DFT results

At the DFT-r2SCAN level, Ti2Ni2AlSb in I-42d shows a Ti c-axis RMS displacement at 298 K of 0.066 Å, a square root of the mean-square displacement (MSD) of Ti along an axis normal to c at 298 K of 0.066 Å, a Ni c-axis RMS displacement at 298 K of 0.065 Å, a square root of the mean-square displacement (MSD) of Ni along an axis normal to c at 298 K of 0.065 Å, an Al c-axis RMS displacement at 298 K of 0.069 Å and a square root of the mean-square displacement (MSD) of Al along an axis normal to c at 298 K of 0.072 Å.
According to DFT-r2SCAN, Al7 B1 N8 in Cm has an rms displacement of Al along the a axis at 298 K of 0.057 Å, an RMS atomic displacement (Al, b axis, 298 K) of 0.054 Å, an Al c-axis RMS displacement at 298 K of 0.055 Å, an rms displacement of B along the a axis at 298 K of 0.061 Å, an RMS atomic displacement (B, b axis, 298 K) of 0.069 Å and a B c-axis RMS displacement at 298 K of 0.064 Å.
At the DFT-r2SCAN level, δ′-SrSiO3 in P2_1/c shows an rms displacement of O along the a axis at 298 K of 0.095 Å, an RMS atomic displacement (O, b axis, 298 K) of 0.101 Å and an O c-axis RMS displacement at 298 K of 0.092 Å.
According to DFT-r2SCAN, Ga3 O14 Sb1 Si2 Sr3 in P321 has a Si c-axis RMS displacement at 298 K of 0.071 Å, a square root of the mean-square displacement (MSD) of Si along an axis normal to c at 298 K of 0.072 Å, an O c-axis RMS displacement at 298 K of 0.090 Å and a square root of the mean-square displacement (MSD) of O along an axis normal to c at 298 K of 0.100 Å.
At the DFT-r2SCAN level, KSrAsO4·8H2O in I4_1md shows a K c-axis RMS displacement at 298 K of 0.152 Å, a square root of the mean-square displacement (MSD) of K along an axis normal to c at 298 K of 0.134 Å, a Sr c-axis RMS displacement at 298 K of 0.131 Å, a square root of the mean-square displacement (MSD) of Sr along an axis normal to c at 298 K of 0.109 Å, a H c-axis RMS displacement at 298 K of 0.190 Å and a square root of the mean-square displacement (MSD) of H along an axis normal to c at 298 K of 0.171 Å.
At the DFT-r2SCAN level, Ir1 P1 Te1 in P2_1/c shows an rms displacement of Ir along the a axis at 298 K of 0.053 Å, an RMS atomic displacement (Ir, b axis, 298 K) of 0.050 Å, an Ir c-axis RMS displacement at 298 K of 0.052 Å, an rms displacement of P along the a axis at 298 K of 0.061 Å, an RMS atomic displacement (P, b axis, 298 K) of 0.058 Å and a P c-axis RMS displacement at 298 K of 0.060 Å.
At the DFT-r2SCAN level, Cu1 Mn1 S4 Sb1 in Imma shows an rms displacement of Cu along the a axis at 298 K of 0.125 Å, an RMS atomic displacement (Cu, b axis, 298 K) of 0.107 Å, a Cu c-axis RMS displacement at 298 K of 0.114 Å, an rms displacement of Mn along the a axis at 298 K of 0.094 Å, an RMS atomic displacement (Mn, b axis, 298 K) of 0.096 Å and a Mn c-axis RMS displacement at 298 K of 0.105 Å.
At the DFT-r2SCAN level, Ba2 N15 Rb1 in P2/c shows an rms displacement of Rb along the a axis at 298 K of 0.193 Å, an RMS atomic displacement (Rb, b axis, 298 K) of 0.143 Å, a Rb c-axis RMS displacement at 298 K of 0.170 Å, an rms displacement of Ba along the a axis at 298 K of 0.118 Å, an RMS atomic displacement (Ba, b axis, 298 K) of 0.120 Å and a Ba c-axis RMS displacement at 298 K of 0.110 Å.
According to DFT-r2SCAN, O6 W1 Y2 in P4_2/mnm has an Y c-axis RMS displacement at 298 K of 0.061 Å, a square root of the mean-square displacement (MSD) of Y along an axis normal to c at 298 K of 0.089 Å, a W c-axis RMS displacement at 298 K of 0.054 Å, a square root of the mean-square displacement (MSD) of W along an axis normal to c at 298 K of 0.062 Å, an O c-axis RMS displacement at 298 K of 0.082 Å and a square root of the mean-square displacement (MSD) of O along an axis normal to c at 298 K of 0.092 Å.
According to DFT-r2SCAN, Cu2 Ge1 Hg1 S3 Te1 in Cm has an rms displacement of Ge along the a axis at 298 K of 0.092 Å, an RMS atomic displacement (Ge, b axis, 298 K) of 0.097 Å, a Ge c-axis RMS displacement at 298 K of 0.094 Å, an rms displacement of Te along the a axis at 298 K of 0.099 Å, an RMS atomic displacement (Te, b axis, 298 K) of 0.110 Å and a Te c-axis RMS displacement at 298 K of 0.110 Å.
According to DFT-r2SCAN, As1 H2 Sc1 Sr1 in Cmcm has an rms displacement of As along the a axis at 298 K of 0.069 Å, an RMS atomic displacement (As, b axis, 298 K) of 0.097 Å, an As c-axis RMS displacement at 298 K of 0.077 Å, an rms displacement of H along the a axis at 298 K of 0.156 Å, an RMS atomic displacement (H, b axis, 298 K) of 0.140 Å and a H c-axis RMS displacement at 298 K of 0.156 Å.
According to r2SCAN+rVV10, Ag1 Ga1 Ge1 Se4 in I-4 has a Se c-axis RMS displacement at 298 K of 0.128 Å and a square root of the mean-square displacement (MSD) of Se along an axis normal to c at 298 K of 0.116 Å.
According to r2SCAN+rVV10, Sr2MgSbAs in Cmc21 has an rms displacement of Sr along the a axis at 298 K of 0.101 Å, an RMS atomic displacement (Sr, b axis, 298 K) of 0.113 Å, a Sr c-axis RMS displacement at 298 K of 0.110 Å, an rms displacement of Mg along the a axis at 298 K of 0.099 Å, an RMS atomic displacement (Mg, b axis, 298 K) of 0.107 Å and a Mg c-axis RMS displacement at 298 K of 0.112 Å.
At the DFT-r2SCAN level, Ag2PdRuF8 in P-1 shows an rms displacement of Ag along the a axis at 298 K of 0.168 Å, an RMS atomic displacement (Ag, b axis, 298 K) of 0.149 Å, an Ag c-axis RMS displacement at 298 K of 0.152 Å, an rms displacement of Pd along the a axis at 298 K of 0.149 Å, an RMS atomic displacement (Pd, b axis, 298 K) of 0.145 Å and a Pd c-axis RMS displacement at 298 K of 0.103 Å.
According to r2SCAN+U, MnScO3 in P63cm has a Mn c-axis RMS displacement at 298 K of 0.053 Å, a square root of the mean-square displacement (MSD) of Mn along an axis normal to c at 298 K of 0.072 Å, a Sc c-axis RMS displacement at 298 K of 0.065 Å, a square root of the mean-square displacement (MSD) of Sc along an axis normal to c at 298 K of 0.064 Å, an O c-axis RMS displacement at 298 K of 0.066 Å and a square root of the mean-square displacement (MSD) of O along an axis normal to c at 298 K of 0.075 Å.
At the r2SCAN+rVV10 level, Sr3MnAs3 in Pnma shows an rms displacement of Sr along the a axis at 298 K of 0.110 Å, an RMS atomic displacement (Sr, b axis, 298 K) of 0.106 Å, a Sr c-axis RMS displacement at 298 K of 0.107 Å, an rms displacement of Mn along the a axis at 298 K of 0.104 Å, an RMS atomic displacement (Mn, b axis, 298 K) of 0.095 Å and a Mn c-axis RMS displacement at 298 K of 0.101 Å.
According to r2SCAN+rVV10, Y2SnSe4 in C2/m has an rms displacement of Se along the a axis at 298 K of 0.116 Å, an RMS atomic displacement (Se, b axis, 298 K) of 0.103 Å and a Se c-axis RMS displacement at 298 K of 0.102 Å.
According to DFT-r2SCAN, AlPO4 in I-4 has an Al c-axis RMS displacement at 298 K of 0.093 Å, a square root of the mean-square displacement (MSD) of Al along an axis normal to c at 298 K of 0.095 Å, a P c-axis RMS displacement at 298 K of 0.091 Å, a square root of the mean-square displacement (MSD) of P along an axis normal to c at 298 K of 0.092 Å, an O c-axis RMS displacement at 298 K of 0.134 Å and a square root of the mean-square displacement (MSD) of O along an axis normal to c at 298 K of 0.123 Å.
At the r2SCAN+rVV10 level, Ag1 Se4 Sr2 Y1 in P2/m shows an rms displacement of Ag along the a axis at 298 K of 0.324 Å, an RMS atomic displacement (Ag, b axis, 298 K) of 0.216 Å, an Ag c-axis RMS displacement at 298 K of 0.244 Å, an rms displacement of Sr along the a axis at 298 K of 0.110 Å, an RMS atomic displacement (Sr, b axis, 298 K) of 0.096 Å and a Sr c-axis RMS displacement at 298 K of 0.102 Å.
At the DFT-r2SCAN level, Ag1 K1 S2 Se1 Zr1 in P2_1/m shows an rms displacement of S along the a axis at 298 K of 0.104 Å, an RMS atomic displacement (S, b axis, 298 K) of 0.089 Å and a S c-axis RMS displacement at 298 K of 0.106 Å.
At the DFT-r2SCAN level, Cu1 F2 O2 Sr2 in I4/mmm shows a Sr c-axis RMS displacement at 298 K of 0.078 Å, a square root of the mean-square displacement (MSD) of Sr along an axis normal to c at 298 K of 0.078 Å, a Cu c-axis RMS displacement at 298 K of 0.081 Å, a square root of the mean-square displacement (MSD) of Cu along an axis normal to c at 298 K of 0.066 Å, an O c-axis RMS displacement at 298 K of 0.100 Å and a square root of the mean-square displacement (MSD) of O along an axis normal to c at 298 K of 0.079 Å.
At the DFT-r2SCAN level, As1 Ru1 Sb1 in Pmn2_1 shows an rms displacement of Ru along the a axis at 298 K of 0.055 Å, an RMS atomic displacement (Ru, b axis, 298 K) of 0.055 Å, a Ru c-axis RMS displacement at 298 K of 0.054 Å, an rms displacement of Sb along the a axis at 298 K of 0.064 Å, an RMS atomic displacement (Sb, b axis, 298 K) of 0.060 Å and a Sb c-axis RMS displacement at 298 K of 0.062 Å.
At the DFT-r2SCAN level, λ-NdBO3 shows an rms displacement of Nd along the a axis at 298 K of 0.070 Å, an RMS atomic displacement (Nd, b axis, 298 K) of 0.068 Å, a Nd c-axis RMS displacement at 298 K of 0.068 Å, an rms displacement of B along the a axis at 298 K of 0.075 Å, an RMS atomic displacement (B, b axis, 298 K) of 0.069 Å and a B c-axis RMS displacement at 298 K of 0.073 Å.
According to DFT-r2SCAN, Cr1 Ir1 O6 Zn1 in P4_2nm has a Zn c-axis RMS displacement at 298 K of 0.063 Å, a square root of the mean-square displacement (MSD) of Zn along an axis normal to c at 298 K of 0.079 Å, a Cr c-axis RMS displacement at 298 K of 0.058 Å, a square root of the mean-square displacement (MSD) of Cr along an axis normal to c at 298 K of 0.063 Å, an Ir c-axis RMS displacement at 298 K of 0.049 Å and a square root of the mean-square displacement (MSD) of Ir along an axis normal to c at 298 K of 0.052 Å.
At the r2SCAN+U level, Ni15 O24 Ti4 in P-3m1 shows a Ni c-axis RMS displacement at 298 K of 0.063 Å, a square root of the mean-square displacement (MSD) of Ni along an axis normal to c at 298 K of 0.062 Å, a Ti c-axis RMS displacement at 298 K of 0.060 Å, a square root of the mean-square displacement (MSD) of Ti along an axis normal to c at 298 K of 0.059 Å, an O c-axis RMS displacement at 298 K of 0.072 Å and a square root of the mean-square displacement (MSD) of O along an axis normal to c at 298 K of 0.071 Å.
According to r2SCAN+U, MgFeTi4O10 in Amm2 has an rms displacement of Ti along the a axis at 298 K of 0.068 Å, an RMS atomic displacement (Ti, b axis, 298 K) of 0.060 Å, a Ti c-axis RMS displacement at 298 K of 0.066 Å, an rms displacement of O along the a axis at 298 K of 0.075 Å, an RMS atomic displacement (O, b axis, 298 K) of 0.090 Å and an O c-axis RMS displacement at 298 K of 0.076 Å.
According to DFT-r2SCAN, C6 Mn2 N6 Os1 in P-31m has a Mn c-axis RMS displacement at 298 K of 0.099 Å, a square root of the mean-square displacement (MSD) of Mn along an axis normal to c at 298 K of 0.096 Å, an Os c-axis RMS displacement at 298 K of 0.069 Å, a square root of the mean-square displacement (MSD) of Os along an axis normal to c at 298 K of 0.083 Å, a C c-axis RMS displacement at 298 K of 0.091 Å and a square root of the mean-square displacement (MSD) of C along an axis normal to c at 298 K of 0.100 Å.
According to DFT-r2SCAN, BaSn(PO4)2 in P-3 has a Ba c-axis RMS displacement at 298 K of 0.099 Å, a square root of the mean-square displacement (MSD) of Ba along an axis normal to c at 298 K of 0.101 Å, a Sn c-axis RMS displacement at 298 K of 0.074 Å, a square root of the mean-square displacement (MSD) of Sn along an axis normal to c at 298 K of 0.066 Å, a P c-axis RMS displacement at 298 K of 0.080 Å and a square root of the mean-square displacement (MSD) of P along an axis normal to c at 298 K of 0.068 Å.
At the r2SCAN+rVV10 level, As4 Ca3 in Fdd2 shows an rms displacement of Ca along the a axis at 298 K of 0.105 Å, an RMS atomic displacement (Ca, b axis, 298 K) of 0.099 Å, a Ca c-axis RMS displacement at 298 K of 0.104 Å, an rms displacement of As along the a axis at 298 K of 0.106 Å, an RMS atomic displacement (As, b axis, 298 K) of 0.097 Å and an As c-axis RMS displacement at 298 K of 0.097 Å.
According to DFT-r2SCAN, O2 S1 Tb2 in P-3m1 has a Tb c-axis RMS displacement at 298 K of 0.063 Å, a square root of the mean-square displacement (MSD) of Tb along an axis normal to c at 298 K of 0.062 Å, an O c-axis RMS displacement at 298 K of 0.072 Å, a square root of the mean-square displacement (MSD) of O along an axis normal to c at 298 K of 0.074 Å, a S c-axis RMS displacement at 298 K of 0.069 Å and a square root of the mean-square displacement (MSD) of S along an axis normal to c at 298 K of 0.075 Å.
At the DFT-r2SCAN level, Cl2 Cs2 H6 O6 Te1 in P2_1/c shows an rms displacement of Te along the a axis at 298 K of 0.135 Å, an RMS atomic displacement (Te, b axis, 298 K) of 0.129 Å, a Te c-axis RMS displacement at 298 K of 0.121 Å, an rms displacement of Cl along the a axis at 298 K of 0.159 Å, an RMS atomic displacement (Cl, b axis, 298 K) of 0.161 Å and a Cl c-axis RMS displacement at 298 K of 0.165 Å.
At the DFT-r2SCAN level, PbHo2S4 in Pnma shows an rms displacement of S along the a axis at 298 K of 0.099 Å, an RMS atomic displacement (S, b axis, 298 K) of 0.092 Å and a S c-axis RMS displacement at 298 K of 0.097 Å.